According to r2SCAN+rVV10, Ba₂Pd₃SnSb₄ [P-4m2, no. 115] has an atomic volume of 25.7 A^3/atom.
At the r2SCAN+U level, CrAm2SbO7 [Imma] shows an atomic volume of 12.7 A^3/atom.
At the r²SCAN level, Y6Ir5Ag [Immm] shows an atomic volume of 20.4 A^3/atom.
At the r2SCAN+rVV10 level, Na₂CeSnCl₈ [P2/m, no. 10] shows an atomic volume of 27.4 A^3/atom.